| Crystal | Symmetry | Case | Functional | Remark | Result |
|---|---|---|---|---|---|
| AgTlS | Pnma | (010) surface, 6.5 Å film | DFT-HSE06 | - | calculated band-gap energy 1.67 eV |
| Ba3Fe3Si2TaO14 | P321 | - | PBEsol+DMFT | not the ground state | largest paramagnetic-state d-shell local moment at long times 4.688 μ_B; maximum instantaneous local moment of a d shell 4.717 μ_B |
| MnSi2 (manganese disilicide) | I4/mmm | (001) surface plane, 14.6-Å-thick slab | DFT-HSE06 | doubtful: it includes the strain energy of another functional's geometry | γ_surf 1.72 J/m² |
| (100)-oriented Ca5LaN4 surface | C2/m | 15.2-Å-thick slab | DFT-r2SCAN | - | electron work function 3.12 eV |